Simulation summary

Within DFT (r2SCAN), HfO₂ (Pca2₁) doped with Ce at 6.25% of the cation sublattice (biaxially strained (+1%) (001) film, single Hf₃₀Ce₂O₆₄ SQS, coherent polarization reversal through the tetragonal structure) (remark: not checked against measurements; the tetragonal structure is distorted) is found to have an energy of the switched state referenced to the as-built state, dopants staying on the same sites of 3.2 meV per formula unit and a switched charge density along c divided by two (Ps) of 45.9 μC/cm². Cu diffusion via vacancies in cubic ruthenium silicide (RuSi) in Pm-3m (replacing ruthenium, with a ruthenium-site vacancy as its partner) was studied in DFT (r2SCAN) (remark: this method missed its lab check; an upper bound), where its activation energy of diffusion at a fixed vacancy concentration equals 3.62 eV. A Cl atom (bonded to 3 Rh of the surface; one of 2 alike) of the adsorbed product of the step WCl4* → WCl3* + Cl* (earlier: WCl5 dissociates at its bond to Cl) on clean Rh(111) (adsorbed at an areal density of 1.01/nm²) was studied in RPBE ΔSCF on r²SCAN+rVV10 geometries (remark: its lab check passed, but had no case like this; the product may have lower forms), where its EB(Cl 2p3/2) (EF = 0, calibrated to one experimental line) equals 198.61 eV. Within r²SCAN molecular dynamics, the recoil ejection of Si from the surface of Si(100)-(2×1):F with one F per dimer Si atom (outward normal kick of 13.61 eV, Si site with 4 Si-Si bonds to the surface, 2.71 Å down from the uppermost atom, 1.18 nm² surface cell at 0 K, one trajectory) is found to have an atomic-sphere magnetic moment of the Si at t = 55.36 fs of 0.27 μB, an atomic-sphere magnetic moment of the Si at t = 67.39 fs of 0.32 μB, an atomic-sphere magnetic moment of the Si at t = 78.66 fs of 0.36 μB, an atomic-sphere magnetic moment of the Si at t = 93.81 fs of 0.49 μB and an atomic-sphere magnetic moment of the Si at t = 110.54 fs of 0.53 μB. H_i near the a-HfO₂/a-SiO₂ interface (host a-HfO₂, depth from interface 1: 1.8 Å, bonded neighbors: 1 O at q = +1, 2 Hf at q = -1, Fermi level: VBM of a-HfO₂, reservoir: H₂ molecules) was studied in HISS (remark: one site in one model; its depth differs with its charge; not checked against measurements), where its defect formation energy in charge state +1 equals -3.80 eV. The band of the antisymmetric Si-Cl stretch of Cl bonded to Hf and Si (mixed with the antisymmetric Hf-O stretch of O bonded to three Hf and Si; antisymmetric Hf-O stretch of OH bonded to two Hf; one mode per cell) at the reacting site after the step O-H* + SiCl4 → O-SiCl3* + HCl on HfO₂(-111) (monoclinic, hydroxylated, terminal OH 2.3/nm², bridging OH 2.3/nm²) (cell covering 1.3 square nanometres) was studied in rev-vdW-DF2 (remark: not checked against measurements; the product may have lower forms; less sure, as it couples to atoms that were held), where its IR intensity per cell with the field normal to the surface equals 0.1 km/mol. Within r²SCAN+rVV10, the band of the bend of OH bonded to two Ir (2 modes per cell) at the reacting site before the step OH* → O* + H* (earlier: OH is adsorbed alone) on clean Ir(111) (cell covering 1.0 square nanometres) (remark: such values missed their lab check in r2SCAN+rVV10) is found to have an intensity-weighted mean harmonic frequency of 743 cm^-1 and a harmonic vibrational frequency upon H-to-D isotopic substitution of 550 cm^-1. Within HSE06 on r²SCAN geometries, an O atom (bonded to 3 Ga at 1.83 to 1.91 Å) in amorphous ternary oxide containing gallium and zinc in a mole ratio of 5 to 1 (defect-free quenched configuration #8) (remark: such values missed their lab check; a learned potential made the glass) is found to have a nuclear quadrupole coupling constant C_Q of ¹⁷O of 5.66 MHz. Within PBEsol ΔSCF on r²SCAN+rVV10 geometries, an N atom (in C2H6N; bonded to 2 C, and to Ga and In of the surface) of the adsorbed product of the step Hf(NMe2)3* → Hf(NMe2)2* + NMe2* (earlier: Hf(NMe2)4 dissociates at its bond to NMe2) on bare amorphous InGaZnO4 (coverage 0.86 per nm²) (remark: its lab check passed, but had no case like this; one small patch, and a learned potential made the glass; the product may have lower forms) is found to have a binding energy Eb of the nitrogen 1s level with respect to the vacuum level of the surface without adsorbates (calibrated to one measured line) of 405.03 eV. A free-standing 1.75 nm thick (100) film of CoSi in P213 (32 atomic layers, both faces Co/Si-terminated and cut 0.87 Å above the next Co/Si layer, with 5.2 N atoms/nm² adsorbed in an ordered layer on the top face, 300 K, current along the more conductive in-plane <100> axis, by projection on atomic spheres) was studied in DFT (r2SCAN) (remark: magnetic here, unlike the bulk, perhaps spuriously; functionals differ widely on its moments), where its fraction of the ballistic conductance carried by layer 12 from the top (Co) equals 2.8 %, its fraction of the ballistic conductance carried by layer 13 from the top (Co) equals 2.6 %, its fraction of the ballistic conductance carried by layer 14 from the top (Si) equals 0.2 %, its fraction of the ballistic conductance carried by layer 15 from the top (Si) equals 0.1 %, its fraction of the ballistic conductance carried by layer 16 from the top (Co) equals 3.4 % and its fraction of the ballistic conductance carried by layer 17 from the top (Co) equals 3.0 %. The etch step (*O)3Si(OH) + HF(g) + NH3(g) → (*O)2SiF(OH) + *OH + NH3(g) (HF breaking the Si-O back bond, with NH3 as the proton's relay) on α-cristobalite SiO2(101) with 4.9 single silanols per nm² (1.63 nm² cell) was studied in ωB97M-V//r²SCAN+rVV10 with a CCSD(T) cluster correction (remark: r2SCAN+rVV10 missed its lab check on barriers; a barrierless path may exist; a higher saddle may lie on the way; the saddle covers only a later part of the step), where its relative energy of the transition state, with the separated reactants as zero equals -0.47 eV. a PtSSe (Se-Pt-S from the bottom) on GaS bilayer with the GaS layer on AbbA and the PtSSe layer on AcB sites (registry given bottom first, anions in caps, strained to a shared lattice constant a) was studied in rev-vdW-DF2 (remark: not checked against measurements), where its electrostatic potential difference (vacuum above minus vacuum below) equals -782.7 mV. Within HSE06 + one-dimensional multiphonon theory, a Co substitutional on Ga in beta-Ga₂O₃ in C2/m (Ga sublattice position coordinated by 6 O atoms, mean separation 2.00 Å, total spin magnetization 0 μB (charge state 0), 1 μB (charge state -1), metastable state of the -1 defect) (remark: the spin is unsure; a lower electronic state was found; a real capture probably passes through an excited state; other routes probably dominate; depends on where the coupling is taken; such values missed their lab check badly, and real capture can be far faster) is found to have a direct NMP electron capture cross section, 300 K, charge state 0 of 1.7e-18 cm², a direct NMP electron capture cross section, 150 K, charge state 0 of 2.1e-18 cm², a direct NMP electron capture cross section, 450 K, charge state 0 of 1.5e-18 cm², a direct multiphonon electron capture coefficient at 300 K for the defect in charge state 0 of 3.8e-11 cm³/s and an activation energy of the electron capture cross-section near 300 K, charge state 0 of -0.01 eV. A Cl atom (bonded to Al, and to Ga of the surface) of intact adsorbed AlMe2Cl on clean GaN(10-10) (adsorbed at an areal density of 1.01/nm²) was studied in r²SCAN on r²SCAN+rVV10 geometries (remark: at best metastable, as a reacted form is lower), where its Cl Bader charge (ground state) equals -0.71 e, its Cl Bader charge (core-hole state, incl. hole charge) equals 0.01 e and its screening electrons gained by the adsorbate with the core hole (Bader count, which overstates charge transfer) equals 0.22. Within r²SCAN+rVV10, the etch step (*N)2SiF2 + HF(g) + NH3(g) → (*N)SiF3 + *NH + NH3(g) (HF breaking the Si-N back bond, with NH3 as the proton's relay; once the site has reacted with 1 HF; the site also has a dative bond to *NH2) on F/NH-terminated β-Si₃N₄(0001) (6.0 F/nm², 6.0 NH/nm²) (computational cell spanning 1.50 nm² in the surface plane) (remark: one edge is a state of the slab's back; other bonds change too) is found to have a calculated post-step slab gap (thin slab, incl. surface states, free of gaseous products) of 4.59 eV. Within optB88-vdW//rev-vdW-DF2, HCN(ads) → CH(ads) + N(ads) on tetragonal WSi₂(112) (Si termination, N precoverage 12.1 nm⁻²) (1.24 nm² of surface per periodic cell) (remark: the same calculation in rev-vdW-DF2 missed its lab check on clean surfaces' barriers; the layer has a lower arrangement that the search missed; the barrier may be too high, as the path starts above the reactants' lowest state; the saddle has no imaginary mode on a rigid slab; the surface itself rearranges; counts from the reactant's rearranged layer; the top may be too high, as its layer is in a higher form than the reactant's; may include a further rebuilding of the surface; a lower path, on which other bonds change too, may exist; the barrier may be too low, as DFT didn't follow the whole path) is found to have a difference in gas-referenced transition-state energy between the covered and clean surfaces (covered − clean) of 0.28 eV. An O atom (neighbours In at 2.12 Å (which has 5 O), In at 2.16 Å (5 O), In at 2.20 Å (6 O), In at 2.24 Å (5 O); 2.73 Å from the defect) at an O vacancy holding one H (charge -1; as H on metal; the missing O was bonded to 4 In; nearest metals In at 2.1 Å, In at 2.1 Å, In at 2.5 Å, In at 2.6 Å and In at 2.8 Å) in amorphous In-Ga-Zn-O (In:Ga:Zn = 3:1:1) was studied in LAK ΔSCF on r²SCAN geometries (remark: not checked against measurements; a learned potential made the glass; it may ionize in a larger cell; metals trap two of the electrons, and in HSE06 such forms are almost never as stable as charge +1; without the cell's charged background, about 0.2 eV higher per unit of positive charge), where its O 1s binding energy relative to the average for oxygen in the defect-free film equals -0.61 eV. The etch step *Al + *NH2 + HCl(g) → *Al-Cl + NH3(g) (HCl turning NH2 into NH3; once the site has reacted with 1 HCl) on F/H-terminated AlN(10-10) (one F per surface Al, one H per surface N) (computational cell spanning 0.93 nm² in the surface plane) was studied in r²SCAN+rVV10 (remark: the saddle covers only a later part of the step), where its vibrational zero-point correction to ΔE‡ with respect to the pre-reaction adsorption complex equals -0.04 eV and its ZPE correction to ETS (referenced to the separated reactants) equals 0.00 eV. A gain peak (mostly the rock of CH3 bonded to N; the higher in wavenumber of 2 such) in the infrared difference spectrum (after less before, reacting groups only, field normal to the surface, 20 cm-1 line width) of the step Ti(NMe2)4 → Ti(NMe2)3* + NMe2* on bare Ru(0001) (1.0 nm² cell) was studied in r²SCAN+rVV10 (remark: such values missed their lab check in r2SCAN+rVV10; the product may have lower forms), where its ν̃_harm equals 1265 cm^-1. Se on As's site next to a vacancy of As in zinc-blende GaAs in F-43m (net spin 1 μB at charge -1 and 0 μB at charge -2, in a metastable form at charge -1) was studied in HSE06 + one-dimensional multiphonon theory (remark: one charge is never the lowest (negative U); the same atoms are lower as another defect; it has rearranged away from the named sites; from an extrapolated curve; other routes probably dominate; such values missed their lab check badly, and real capture can be far faster), where its hole trapping cross-section at 300 K, direct multiphonon mechanism, trap charge -2 before capture equals 3.6e-20 cm², its hole trapping cross-section at 150 K, direct multiphonon mechanism, trap charge -2 before capture equals 1.7e-22 cm², its hole trapping cross-section at 450 K, direct multiphonon mechanism, trap charge -2 before capture equals 1.6e-18 cm², its hole trapping coefficient at 300 K via direct multiphonon emission, trap charge state -2 prior to capture equals 5.6e-13 cm³/s and its local Arrhenius activation energy of the cross-section for capturing a hole at charge -2, near 300 K equals 0.24 eV. An O atom (bonded to 2 In and 2 Ga; 3.33 Å from the defect) at an O vacancy with one H 6.0 Å away (charge -1; as H on metal; the missing O was bonded to 1 In and 2 Ga; the metals nearest to the vacant site are In at 2.0 Å, Zn at 2.3 Å, Ga at 2.5 Å, Ga at 3.0 Å and In at 3.1 Å) in amorphous In-Ga-Zn-O (In:Ga:Zn = 2:3:1) was studied in HSE06 on r²SCAN geometries (remark: such values missed their lab check; a learned potential made the glass; it may ionize in a larger cell; metals trap two of the electrons, and in HSE06 such forms are almost never as stable as charge +1; the sign means little, as η is near 1), where its nuclear quadrupole coupling constant C_Q of ¹⁷O equals -3.40 MHz. Within HSE06 on r²SCAN geometries, an In atom (bonded to 4 O; to 5 O without the defect; 2.84 Å from the defect) at an O vacancy (charge 0; the missing O was bonded to 1 In and 3 Zn; nearest metals Zn at 1.5 Å, Zn at 1.7 Å, Zn at 1.8 Å, In at 2.8 Å and In at 2.9 Å) in amorphous In-Zn oxide (In:Zn = 1:2) (remark: such values missed their lab check, which had only other elements; a learned potential made the glass; the sign means little, as η is near 1) is found to have a C_Q(¹¹⁵In) of -93 MHz. Within hybrid DFT (HSE06), an As substitutional on Zr in monoclinic ZrO₂ (defect charge of -1) is found to have a shortest As–O distance around As (×2) of 1.82 angstrom and a stretching force constant between arsenic and each of its 2 nearest oxygen atoms of 11.4 eV/Å². The reaction Al(CH3)2* → AlCH3* + CH3* (decomposition of an adsorbed fragment; the group's CH3 moves to a surface In atom that is bonded to its site, and its Al atom bonds to a surface P atom that is two bonds from its site) at two bonded surface atoms (In-CH3 and P-Al(CH3)2) on otherwise clean InP(110) surface (cell cross-section 1.47 nm² parallel to the surface) was studied in rev-vdW-DF2//r²SCAN+rVV10 (remark: r2SCAN+rVV10 missed its lab check on barriers; the surface rearranged as it relaxed), where its E_act, measured from the start of the reaction coordinate equals 0.72 eV and its reverse reaction barrier equals 0.29 eV. Within DFT (r2SCAN), an In atom (bonded to 5 O; to 6 O without the defect; 2.46 Å from the defect) at an O vacancy holding one H (charge +1; as H on metal; the missing O was bonded to 1 In, 1 Ga and 2 Zn; nearest metals Ga at 1.9 Å, Zn at 2.3 Å, In at 2.5 Å, Zn at 2.6 Å and Ga at 3.2 Å) in amorphous In-Ga-Zn oxide (In:Ga:Zn = 3:2:1) (remark: not checked against measurements; a learned potential made the glass; includes a lasting rearrangement of the glass; without the cell's charged background, about 0.2 eV higher per unit of positive charge; with the core hole its sign may differ) is found to have an In 1s XPS binding energy shift (initial-state approximation) referenced to the mean of all In sites in the defect-free film of -0.04 eV and an In 1s binding energy shift in the initial-state approximation, relative to the same atom without the defect of 0.26 eV. gaseous Y(NEtMe)2(OH) (name: bis(ethylmethylamido)(hydroxo)yttrium) was studied in r²SCAN-D4//ωB97X-D3(BJ) (remark: not checked against measurements), where its IP_vert equals 6.69 eV, its adiabatic IP (cation undergoes rearrangement) equals 6.41 eV, its electron affinity (vertical) equals 0.29 eV, its adiabatic electron affinity (AEA) equals 0.49 eV and its VDE of the anion equals 0.74 eV. C on O's site next to interstitial H in α-Al2O3 in R-3c (net spin 1 μB at charge +2 and 0 μB at charge +1, in a metastable form at charge +2) was studied in DFT (r2SCAN) (remark: one charge is never the lowest (negative U); such values missed their lab check), where its free-to-bound emission linewidth at 0 K (electron capture in charge state +2) equals 0.90 eV. Within r²SCAN on r²SCAN+rVV10 geometries, a free-standing Hf₀.₅Zr₀.₅O₂ slab (parent phase: tetragonal P42/nmc, orientation: (100), cation layers: 8) (indices based on a 3.6 × 3.6 × 5.2 Å unit cell, layered Hf/Zr ordering, 3 adsorbed NH₃ per face, 37 Å² surface cell) (remark: not checked against measurements) is found to have an E_surf (mean of both faces, relative to the crystal and free NH3 at 0 K) of 0.3 J m-2, an excess energy over the bulk monoclinic (P21/c) polymorph and free NH₃ molecules at 0 K of 200.4 meV per cation and a parent-crystal ΔE vs. bulk monoclinic (P21/c) of 113.7 meV per cation. Within r²SCAN ΔSCF on r²SCAN+rVV10 geometries, an O atom (bonded to C, and to Si of the surface) of intact adsorbed acetylacetone (enol) on bare 4H-SiC(11-20) (adsorbed at an areal density of 0.93/nm²) (remark: at best metastable, as a reacted form is lower) is found to have a binding energy Eb of the oxygen 1s level with respect to the vacuum level of the surface without adsorbates (calibrated to one measured line) of 536.50 eV. Within transition-state theory on HSE06-D3(BJ)//r²SCAN+rVV10, the reaction AsH2* → AsH* + H* (decomposition of an adsorbed fragment; the group's H moves to a surface As atom that is three or more bonds from its site) at two bonded surface atoms (Al-AsH2 and As-H) on otherwise clean AlAs(110) surface (cell cross-section 1.36 nm² parallel to the surface) (remark: r2SCAN+rVV10 missed its lab check on barriers; a lower path may exist) is found to have a log10[k(400 °C)/s⁻¹] of 2.0, a log10[k(550 °C)/s⁻¹] of 3.9 and a log10[k(700 °C)/s⁻¹] of 5.2. Within RPBE//r²SCAN+rVV10, the reaction F(g) → F(surface) on TaN(100) slab (cubic polymorph), initially bare, with F surface coverage of 10.4 atoms per square nanometre (simulation cell with a 0.77 nm² cross-section parallel to the surface) (remark: not checked against measurements; r2SCAN+rVV10's magnetism here may be an artefact; the starting surface has a lower form) is found to have an integral reaction energy at this coverage, averaged from zero coverage of -5.08 eV. Within DFT (r2SCAN), the recoil ejection of O from the surface of tungsten (110) (clean starting surface, added oxygen coverage 10.6 nm⁻²) (T = 0 K, cell area A = 0.85 nm², outward recoil ⊥ surface, outermost O bound to 3 substrate W atoms) is found to have a ⟨d(O-W)⟩ to the surface before the kick of 2.06 angstrom, a pre-kick Bader charge of the kicked O of -1.01 e and an average Bader charge on the bonded W neighbours prior to recoil of 0.72 e.